Computed values

| compound | space group | method | bulk elastic modulus [GPa] |
|---|---|---|---|
| eta-carbide-type Ni₂Ti₄O | - | r2SCAN meta-GGA | 170 |
| Mn₃TaHf₂ | P6₃/mmc | GGA-PBEsol | 192 |